amorphous InGaZnO4, O atom (neighbours Zn at 1.88 Å (which has 3 O), Zn at 1.98 Å (4 O), Zn at 2.05 Å (4 O), Zn at 2.12 Å (4 O); 2.34 Å from the defect) at an O vacancy (charge +2; the missing O was bonded to 2 In and 2 Zn; nearest metals Zn at 2.2 Å, In at 2.3 Å, In at 2.4 Å, Zn at 2.5 Å and Zn at 3.4 Å)
functional: DFT (r2SCAN)
remark: not checked against measurements; a learned potential made the glass; without the cell's charged background, about 0.2 eV higher per unit of positive charge; with the core hole its sign may differ
O 1s binding energy shift in the initial-state approximation, relative to the O mean in the pristine film: 0.47 eV
initial-state O 1s core-level binding energy shift relative to the same atom in the defect-free structure: 0.72 eV

a-Ga-Zn-O (cation ratio Ga:Zn = 2:1), O atom (bonded to 3 Ga and 1 Zn; 3.23 Å from the defect) at interstitial H (charge -1; as H on metal; nearest metals Zn at 1.7 Å, Zn at 1.8 Å, Zn at 1.9 Å, Ga at 3.1 Å and Ga at 3.5 Å)
functional: DFT (r2SCAN)
remark: not checked against measurements; a learned potential made the glass; usually not the lowest form at this charge; includes a lasting rearrangement of the glass; without the cell's charged background, about 0.2 eV higher per unit of positive charge; with the core hole its sign may differ
O 1s binding energy shift in the initial-state approximation, relative to the O mean in the pristine film: -0.25 eV
initial-state O 1s core-level binding energy shift relative to the same atom in the defect-free structure: 0.24 eV

amorphous phase of In-Ga-Zn-O with 1:3:6 cation stoichiometry, O atom (bonded to 4 Zn; 3.15 Å from the defect) at an O vacancy (charge +2; the missing O was bonded to 1 Ga and 3 Zn; nearest metals Zn at 1.9 Å, Zn at 2.4 Å, Ga at 2.8 Å, Zn at 3.0 Å and Zn at 3.1 Å)
functional: DFT (r2SCAN)
remark: not checked against measurements; a learned potential made the glass; without the cell's charged background, about 0.2 eV higher per unit of positive charge; with the core hole its sign may differ
O 1s binding energy shift in the initial-state approximation, relative to the O mean in the pristine film: -0.12 eV
initial-state O 1s core-level binding energy shift relative to the same atom in the defect-free structure: 0.19 eV

amorphous phase of In-Ga-Zn-O with 2:1:1 cation stoichiometry, O atom (bonded to 4 In; 3.86 Å from the defect) at an O vacancy holding two H (charge +2; as one H on metal and a hydroxyl; the missing O was bonded to 1 In, 1 Ga and 1 Zn; nearest metals Ga at 1.8 Å, Zn at 2.1 Å, In at 2.1 Å, Ga at 3.0 Å and Zn at 3.6 Å)
functional: DFT (r2SCAN)
remark: not checked against measurements; a learned potential made the glass; includes a lasting rearrangement of the glass; without the cell's charged background, about 0.2 eV higher per unit of positive charge; with the core hole its sign may differ
O 1s binding energy shift in the initial-state approximation, relative to the O mean in the pristine film: 0.68 eV
initial-state O 1s core-level binding energy shift relative to the same atom in the defect-free structure: 0.53 eV